First-principles data

Compound & Space group & Theory & E$_{f}$ [eV atom⁻¹] & observed \\
\hline
Pa$_{2}$Pd$_{2}$Sn & Cmmm, orthorhombic & r2SCAN & -0.60 & - \\
Ga$_{2}$Se$_{3}$ & P-3m1, trigonal & HSE06+D3 & -0.55 & Ga2Se3 (phase not stated): formation enthalpy -406 kJ/mol, or -0.841 eV/atom (298 K, emf cell) \\